Calculated properties

formula & space group & case & measured & theory & workfunction [eV] \\
\hline
rhombohedral quicksilver & - & (10$\bar{1}$4) face & Hg (solid, R-3m): work function = 4.49 eV & r²SCAN+rVV10 & 4.5 \\
CaHf$_{2}$ZrN$_{4}$ (calcium hafnium zirconium nitride) & P6$_{3}$/mmc & (0001) face & - & r²SCAN & 3.2 \\
Ni2Zn2Ge & P-3m1 & (11-20) surface, no spin & - & r²SCAN & 4.7 \\
Ta3VP4 & P63/mmc & (10-10) surface & - & r²SCAN & 4.7 \\
Al2Mo3N6 & P6322 & (11-20) surface & - & r²SCAN & 3.7 \\
Y$_{2}$Rh$_{2}$Si (yttrium rhodium silicide) & C2/c & (101) face & - & r²SCAN & 3.6 \\
Mg2Cu & Fddd & (101) surface & - & r²SCAN & 3.9 \\
SnTe3 & P4/nmm & (110) surface & - & r²SCAN & 4.5 \\